Computed values

Crystal & Space group & System & Theory & Remark & Result & measured \\
\hline
Mo2 Nb1 S10 Ta2 & #1 & I dopant on a S site (I_S) (site 5 of 10), 1 in 20 & HSE06+D3(BJ) & - & substitutional energy 0.39 eV & - \\
Ba3 La1 O9 Y3 & #146 & - & HSE06 & - & volume per atom 17.6 Å^3/atom & - \\
ordered Hf0.5Zr3Ti2.5FeSe2 & #8 & - & r2SCAN & - & average distance from Hf to its 2 nearest neighbors 2.453 Å; average distance from Ti to its 2 nearest neighbors 2.586 Å & - \\
Ga3 Ru1 Zr2 (10-10) & #194 & 4.5 Å film & PBEsol & - & surface formation energy 1.71 J/m^2 & - \\
Hf1 Sc1 Zr6 & #38 & Nb dopant on a Hf site (Nb_Hf), 1 in 4 & PBEsol & - & substitutional energy 0.56 eV & - \\
Cr1 Pd4 & #87 & - & MACE-MPA-0 (machine-learned potential) & not the ground state & elastic stiffness constant C44 83.83 GPa; νH 0.334; isotropic aggregate VP 4.645 km/s; aggregate shear-wave velocity VS 2.317 km/s; θD from the mean sound velocity 312.4 K & - \\
hexagonal CoS (10-10) & - & 14.3 Å film & LDA & - & work function φ 5.45 eV & CoS (P63/mmc): work function 4.21 eV (powder, UPS) \\
In1 Sb3 Te6 & #6 & - & LDA & - & volume per atom 31.0 Å^3/atom & - \\
N2 Sc1 Y1 & #10 & P dopant on a N site (P_N) (site 2 of 4), 1 in 12 & PBEsol & - & substitutional energy 2.39 eV & - \\
Ag1 In1 Sc1 Y1 & #216 & neutral Y-on-In antisite (Y_In), 32-atom cell, from the pure elements & r²SCAN+SOC & - & formation energy E_f 3.08 eV & - \\
Ag2 Ba2 Co1 O2 Se2 (100) & #139 & 6.0 Å film & PBEsol & - & surface formation energy 0.83 J/m^2 & - \\
Au1 S2 Tl1 (100) & #127 & 7.4 Å film & r2SCAN & - & surface formation energy 0.17 J/m^2 & - \\